First-principles data

[DFT (r2SCAN)] CuNpTe2 (space group P21/c): mean atomic volume = 27 Å3/atom
[DFT (r2SCAN)] perovskite YTiO3, (100) slab: surface formation energy = 1.3 J/m²